Simulation summary

Crystal & Symmetry & Case & Functional & Conduction band minimum below the vacuum level [eV] \\
\hline
BiTaO4 & I41/amd & (110) surface, 10.6 Å film & revPBE & 4.1 \\